Computed values

DFT (PBEsol) predicts that Rb2LiBi in Cmcm (-1% biaxial strain in the (001) plane) has a calculated E_g^dir of 0.575 eV.
HSE06 hybrid DFT gives RbAu3Te2 in P-3m1 a second-order elastic constant C13 of 7.48 GPa, a second-order elastic constant C33 of 8.62 GPa, a second-order elastic constant C44 of 7.82 GPa, a Voigt-Reuss-Hill Poisson ratio ν_VRH of 0.319, a longitudinal sound speed in the polycrystalline material of 1.361 km s⁻¹ and a speed of sound (shear waves, polycrystal) of 0.702 km s⁻¹.